Q: What does DFT-PBEsol give for RhCu2Al6 (space group C2/m) (at 15 GPa) (remark: doubtful)?
A: The density of electronic states g(E) within roughly 0.2 eV on either side of the Fermi level is 0.264 states/eV per atom.

Task: estimate the DFT-r2SCAN result for Ta₂Mo₃Co₃ (space group Amm2) (external pressure of 9 GPa).
Answer: density of electronic states g(E) within roughly 0.2 eV on either side of the Fermi level 1.129 states/eV per atom

Q: What does DFT (LDA) give for RuNiAl₄ (space group R3̄m)?
A: The density of electronic states g(E) within roughly 0.2 eV on either side of the Fermi level is 0.546 states/eV per atom.

Q: What does DFT-PBEsol give for Fe₂CoPt₃Ni₂ (space group Pmm2) (remark: doubtful)?
A: The density of electronic states g(E) within roughly 0.2 eV on either side of the Fermi level is 0.744 states/eV per atom and the spin polarisation in the vicinity of the Fermi level is -52.00 %.

Task: estimate the DFT-PBE result for MnCoNi4Al4 (space group P4mm).
Answer: density of electronic states g(E) within roughly 0.2 eV on either side of the Fermi level 0.489 states/eV per atom, spin polarisation in the vicinity of the Fermi level 4.34 % and largest local magnetic moment (spin contribution) 3.237 μ_B

Q: What does DFT-PBE give for C15 MgZn₂?
A: The density of electronic states g(E) within roughly 0.2 eV on either side of the Fermi level is 0.235 states/eV per atom.

Task: estimate the rev-vdW-DF2 result for NbWTe₄ (space group P6̄m2) (-3% strain along [112̄0], no Poisson relaxation).
Answer: density of electronic states g(E) within roughly 0.2 eV on either side of the Fermi level 0.628 states/eV per atom, strain energy 8.375 meV atom⁻¹ and σ_uniaxial (tensile > 0) -3.156 GPa

Task: estimate the DFT-r2SCAN result for MgCuPBr (space group P4/mmm).
Answer: density of electronic states g(E) within roughly 0.2 eV on either side of the Fermi level 0.602 states/eV per atom and average v_F 4.239 10⁵ m/s

Q: What does RPBE+D3 give for ordered CeTe₀.₅S₀.₅ (space group P4/mmm) (biaxial ε_∥ = +1%, (100) plane) (remark: doubtful)?
A: The density of electronic states g(E) within roughly 0.2 eV on either side of the Fermi level is 3.434 states/eV per atom and the spin polarisation in the vicinity of the Fermi level is 70.66 %.

Q: What does revPBE give for Au₆InSn (space group P4/mmm)?
A: The density of electronic states g(E) within roughly 0.2 eV on either side of the Fermi level is 0.332 states/eV per atom.

Task: estimate the DFT-r2SCAN result for IrSi2 (space group Fm-3m).
Answer: density of electronic states g(E) within roughly 0.2 eV on either side of the Fermi level 0.320 states/eV per atom and average v_F 8.628 10⁵ m/s

Task: estimate the rev-vdW-DF2 result for ZrN (space group P63/mmc) (-0.5% uniaxial strain along [0001]).
Answer: density of electronic states g(E) within roughly 0.2 eV on either side of the Fermi level 0.262 states/eV per atom, strain energy 0.410 meV atom⁻¹ and σ_uniaxial (tensile > 0) -2.428 GPa

Q: What does DFT-PBEsol give for CuZn (space group Pm3̄m) (cell parameters taken from AuZn)?
A: The density of electronic states g(E) within roughly 0.2 eV on either side of the Fermi level is 0.292 states/eV per atom and the average v_F is 12.35 10⁵ m/s.

Task: estimate the revPBE+D3(BJ) result for Li₃SeS₂ (space group P4/mmm) (external pressure of 15 GPa).
Answer: density of electronic states g(E) within roughly 0.2 eV on either side of the Fermi level 0.244 states/eV per atom

Q: What does DFT-r2SCAN give for Nb₂Ti₃N₅ (space group I4/mmm) ([100] axis strained uniaxially by +2%)?
A: The density of electronic states g(E) within roughly 0.2 eV on either side of the Fermi level is 0.449 states/eV per atom, the strain energy is 5.053 meV atom⁻¹ and the σ_uniaxial (tensile > 0) is 8.046 GPa.

Task: estimate the r²SCAN+rVV10 result for TiMoS₂Se₂ (space group P3m1) (remark: doubtful).
Answer: density of electronic states g(E) within roughly 0.2 eV on either side of the Fermi level 0.156 states/eV per atom

When Ag (Fm-3m) is measured, the shear modulus is 30.3 GPa (fcc), the Young's modulus is 81 GPa, the C11 is 122 GPa (cubic, single crystal, 298 K, adiabatic) and the C12 is 94 GPa (fcc, single crystal, 300 K).
Q: What does revPBE give for Ag (space group Fm-3m)?
A: The density of electronic states g(E) within roughly 0.2 eV on either side of the Fermi level is 0.280 states/eV per atom, the average v_F is 13.81 10⁵ m/s, the Hill shear modulus is 24.53 GPa, the polycrystalline Young's modulus (Hill) is 66.61 GPa, the stiffness matrix element C11 is 95.75 GPa and the stiffness matrix element C12 is 69.21 GPa.

Task: estimate the DFT-PBE result for SnSi₂CGe₂ (space group Imm2) ([010] axis strained uniaxially by +2.4%).
Answer: density of electronic states g(E) within roughly 0.2 eV on either side of the Fermi level 0.017 states/eV per atom, strain energy 5.535 meV atom⁻¹ and σ_uniaxial (tensile > 0) 3.689 GPa

Task: estimate the DFT-PBEsol result for MgPb (space group Pmma) (+3% equibiaxial strain in (001), other strain components zero) (remark: doubtful).
Answer: density of electronic states g(E) within roughly 0.2 eV on either side of the Fermi level 0.417 states/eV per atom and strain energy 13.57 meV atom⁻¹

Q: What does DFT-PBEsol give for AgAl4 (space group P-6m2) (+1% biaxial strain in the (11-20) plane)?
A: The density of electronic states g(E) within roughly 0.2 eV on either side of the Fermi level is 0.367 states/eV per atom, the strain energy is 0.334 meV atom⁻¹ and the average in-plane normal stress (+ tensile, − compressive) is 0.583 GPa.

Task: estimate the DFT-r2SCAN result for ordered Si₀.₅Sn₀.₅ (space group Cm) (remark: doubtful).
Answer: density of electronic states g(E) within roughly 0.2 eV on either side of the Fermi level 0.035 states/eV per atom

Task: estimate the DFT-PBE result for Ru₂NbVN₄ (space group Cm) (biaxial ε_∥ = +1.2%, (001) plane).
Answer: density of electronic states g(E) within roughly 0.2 eV on either side of the Fermi level 0.543 states/eV per atom, strain energy 3.827 meV atom⁻¹ and average in-plane normal stress (+ tensile, − compressive) 5.114 GPa

Task: estimate the DFT-PBE result for hcp Zr.
Answer: density of electronic states g(E) within roughly 0.2 eV on either side of the Fermi level 1.012 states/eV per atom

Task: estimate the DFT-PBE result for hcp Sc (space group P6₃/mmc).
Answer: density of electronic states g(E) within roughly 0.2 eV on either side of the Fermi level 2.020 states/eV per atom and average v_F 2.298 10⁵ m/s